Calculated properties

With r2SCAN, we obtain for rhombohedral CrScS3 (R-3) a magnetic moment per atom of 0.60 μB/atom.

With r²SCAN+U, we obtain for triclinic Tc2V3F15 (P-1) a magnetic moment per atom of 0.10 μB/atom.